the transition state for the gas-phase ligand-exchange reaction BBr$_3$ + AlH$_3$ → BHBr$_2$ + AlH$_2$Br (reaction step 2 of 2 on the singlet potential energy surface) was studied in ωB97X-D3(BJ), where its r(Al–Br) for the bond made in the reaction equals 2.28 Å and its Mayer bond order of the new Al–Br bond made by the reaction equals 1.01.
gaseous AlBr3 (name: aluminium tribromide) was studied in ωB97X-D3(BJ), where its Al–Br distance (center to ligand) equals 2.219 Å and its θ(Br–Al–Br) equals 120 degrees.
Within ωB97X-D3(BJ), the product complex for the gas-phase ligand-exchange reaction ScBr3 + AlCl3 → ScBr2Cl + AlBrCl2 (singlet) is found to have a r(Al–Br) for the bond made in the reaction of 2.23 Å and a Mayer bond order of the new Al–Br bond made by the reaction of 1.26.